1. bare Si0.5Ge0.5(100), with buckled dimers (p(2×2)), reaction SiCl4 → SiCl3* + Cl*, 1.22 nm² cell: r²SCAN+rVV10 (remark: one random arrangement of the alloy; the saddle covers only part of the step) Si-Ge distance at the transition state (a bond that the reaction forms) 2.80 Å, Cl-Si distance at the transition state (a bond that the reaction forms) 3.80 Å, Si-Cl distance at the transition state (a bond that the reaction breaks) 2.07 Å, lower bound on the transition state's imaginary frequency 54 cm-1
2. clean Ge(001)-2×1 with −3.0% in-plane biaxial strain, reaction SiH3CH3(g) → SiH2CH3* + H* (dissociative adsorption) at the two atoms of one dimer (bare Ge and bare Ge), A = 2.41 nm² per surface cell: r²SCAN+rVV10 Si-Ge distance at the transition state (a bond that the reaction forms) 2.72 Å, H-Ge distance at the transition state (a bond that the reaction forms) 1.64 Å, Si-H distance at the transition state (a bond that the reaction breaks) 1.84 Å, lower bound on the transition state's imaginary frequency 301 cm-1